## MgAl2O4 spinel [Fd-3m], Cd on Mg's site
HSE06 hybrid DFT results
remark: this charge state isn't settled
shortest Cd–O bond length, q = 0: 2.06 angstrom
displacement of Cd from the lattice site in charge state 0: 0.00 angstrom